Simulation summary

| formula | space group | case | theory | remark | slope of the formation energy with tensile biaxial strain in the (001) plane (charge +1, Fermi level at the valence band top) [meV/%] | slope of the formation energy with tensile strain under uniaxial stress along [100] (charge +1, Fermi level at the valence band top) [meV/%] |
|---|---|---|---|---|---|---|
| monoclinic HfO2 | P21/c | Mo on Hf's site, in its lowest form at each charge | DD-r²SCAN | the supercell may bias an open shell's anisotropy; not checked against measurements | 123 | 71 |